formula & symmetry & system & functional & remark & work function Φ [eV] \\
\hline
MoFe2Al & Fm-3m & (1 1 0) surface, film 8.2 angstroms in thickness & DFT (r2SCAN) & not the ground state; doubtful & 4.5 \\